Simulation summary

Calculations on Nd/Ta co-substituted anatase TiO2 with 1 Nd and 1 Ta on the Ti sublattice per 8 f.u. (stress-free P1 structure, lowest-energy arrangement identified) with r2SCAN+rVV10 (remark: not checked against measurements) yield an average Ti bond length of 1.938 Å, a length of the shortest bond to any titanium atom of 1.781 Å, an ECN of Ti of 5.6, a greatest distance of any Ti atom from its ideal site of 0.37 Å, an average Nd bond length of 2.314 Å and a length of the shortest bond to any neodymium atom of 2.228 Å. Calculations on anatase TiO2 with 2 La for Ti and 1 O vacancy in 8 formula units (lowest arrangement found, stress-free, space group P1) with r2SCAN+rVV10 (remark: not checked against measurements; the anatase cell is probably only metastable; the anatase cell is partly reconstructed) yield an average Ti bond length of 1.880 Å, an ECN of Ti of 4.7, an average La bond length of 2.434 Å and an ECN of La of 6.3.